DFT results

## TiPd5Si [P4/mmm], neutral Pd-on-Si antisite, 28-atom cell
HSE06 hybrid DFT results
DOS within ~0.4 eV of EF: 0.218 states/eV per atom

## CdBiS2Cl [C2/m]
HSE06 hybrid DFT results
calculated largest eigenvalue gap in the neighborhood of the Fermi level: 2.615 eV
calculated energy separation between the highest filled and lowest empty states: 2.615 eV